{"formula": "gas-phase dissociation Te(tBu)Cl⁺ → TeCl + tBu⁺", "xc": "ωB97M-V//ωB97X-D3(BJ)", "remark": "not checked against measurements", "dissociation energy at 0 K [eV]": 0.68}
{"formula": "β-Si3N4(0001) with 6.0 NH2/nm² and 6.0 NH/nm²", "case": "band of the C-C stretch of CH3 bonded to C (mixed with the N-C stretch of CH2 bonded to C and N; Si-N stretch of NH bonded to Hf and Si; the lower in wavenumber of 2 such; 2 modes per cell) at the reacting site after the step N-H* + Hf(NEtMe)4 → N-Hf(NEtMe)3* + HNEtMe, 1.5 nm² surface cell", "xc": "DFT-PBEsol", "remark": "not checked against measurements; the product may have lower forms; rough, from few k-points", "infrared intensity (per cell, summed over both in-plane directions) [km/mol]": 89}
{"formula": "the gas-phase reaction Ru(C2H5)Cp(CO)2 + Si(O)(OSiH3)2 → Ru(OSi(OSiH3)2(CH2CH3))Cp(CO)2", "case": "second reactant: a molecular model of a silanone, which is an Si=O; surface modeled: silica", "xc": "ωB97M-V//ωB97X-D3(BJ)", "Eckart tunneling factor at the highest transition state (100 °C)": 1, "Eckart tunneling factor at the highest transition state (200 °C)": 1, "Eckart tunneling factor at the highest transition state (300 °C)": 1, "Eckart tunneling factor at the highest transition state (400 °C)": 1}
{"formula": "low quartz (SiO2)", "case": "Cu interstitial complexed with Si-site Sn (Cu_i–Sn_Si), charge 0, spin 1/2, about C1 symmetry, nucleus: Si with 4 O at 1.59 to 1.62 Å, 3.21 Å from the atom with the most spin", "xc": "PBEsol on HSE06 geometries", "remark": "this charge is never the stable one; the isotropic part lacks core polarization", "isotropic ²⁹Si hyperfine coupling a [MHz]": -5.84, "axial ²⁹Si hyperfine coupling b (A∥ = a + 2b) [MHz]": -1.27}